Sr2MgP2 (strontium magnesium phosphide) (space group Cmc21) / r²SCAN and r²SCAN+rVV10 (remark: signs depend on the cell's orientation) / electrons' part of the Pockels coefficient (r23) 0.49 pm/V / electrons' part of the Pockels coefficient (r33) -0.04 pm/V / electrons' part of the Pockels coefficient (r42) 0.47 pm/V / electrons' part of the Pockels coefficient (r13) 0.08 pm/V / electrons' part of the Pockels coefficient (r51) 0.08 pm/V
InNbO3 (indium niobium oxide) (space group R-3), electron transport / HSE06 with spin–orbit coupling / Seebeck coefficient at 900 K (doping 1e+18 per cm³) -796 μV/K / Seebeck coefficient at 900 K (doping 1e+19 per cm³) -600 μV/K / Seebeck coefficient at 900 K (doping 1e+20 per cm³) -401 μV/K / Seebeck coefficient at 900 K (doping 1e+21 per cm³) -202 μV/K
Ca5 F1 Sb3 (space group I4/mcm), hole carriers / HSE06 with spin–orbit coupling / Seebeck coefficient at 900 K (doping 1e+18 per cm³) 387 μV/K / Seebeck coefficient at 900 K (doping 1e+19 per cm³) 328 μV/K / Seebeck coefficient at 900 K (doping 1e+20 per cm³) 164 μV/K
Cu2CdGeSe3S (space group Cm) / DFT (r2SCAN) / highest phonon frequency 349 cm-1 / highest longitudinal phonon frequency at gamma 349 cm-1 / mean phonon frequency 156 cm-1 / Debye temperature of the mean phonon frequency 300 K / widest phonon gap 46 cm-1 / zero point energy 29.1 meV/atom
CaTiO3 (space group Cmcm), electrons / HSE06 with spin–orbit coupling / Seebeck coefficient at 600 K (doping 1e+18 per cm³) -680 μV/K / Seebeck coefficient at 600 K (doping 1e+19 per cm³) -483 μV/K / Seebeck coefficient at 600 K (doping 1e+20 per cm³) -291 μV/K / Seebeck coefficient at 600 K (doping 1e+21 per cm³) -130 μV/K
Ba2YbIrO6 (barium ytterbium iridium oxide) (space group Fm-3m), at 300 K / DFT (r2SCAN) / lattice thermal conductivity 7.1 W/(m K) / isotopically pure lattice thermal conductivity 7.2 W/(m K) / lattice thermal conductivity in 100 nm grains 5.3 W/(m K) / lattice thermal diffusivity 2.9 mm²/s / isochoric heat capacity 2.41 MJ/(m³ K) / heat capacity weighted anharmonic linewidth percent of frequency 1.4
Sr2PdAuAs2 (strontium palladium gold arsenide) (space group P-6m2) / PBEsol with spin–orbit coupling / resistivity at 300 K 20.0 μΩ cm
MgCr2Se4 (magnesium chromium selenide) (space group Fd-3m), at 600 K / DFT (r2SCAN) / lattice thermal conductivity 6.2 W/(m K) / isotopically pure lattice thermal conductivity 6.3 W/(m K) / lattice thermal conductivity in 100 nm grains 3.5 W/(m K) / lattice thermal diffusivity 3.3 mm²/s / isochoric heat capacity 1.85 MJ/(m³ K) / heat capacity weighted anharmonic linewidth percent of frequency 1.3
Cu3 Nb1 O16 P4 (space group Pm) / DFT (r2SCAN) (remark: has imaginary modes) / most imaginary phonon frequency -82 cm-1
Nb (space group Im-3m) / DFT (r2SCAN) / resistivity at 300 K 19.0 μΩ cm [experimental value: resistivity 14.5 μΩ cm (295 K)]
B2 ScRh (space group Pm-3m) / DFT (r2SCAN) / plasma energy 4.5 eV / root mean square Fermi speed 0.70 ×10⁶ m/s / states of both spins at Fermi level 0.26 per eV per atom / electron phonon coupling lambda 0.06 / transport electron phonon coupling 0.07 / phonon energy below which half of the transport coupling lies 19 meV
Ba2LaInS5 (barium lanthanum indium sulfide) (space group Cmc21), at 300 K / r²SCAN+rVV10 / frequency below which heat is carried in 100 nm grains (50%) 59 cm-1 / frequency below which heat is carried in 100 nm grains (90%) 123 cm-1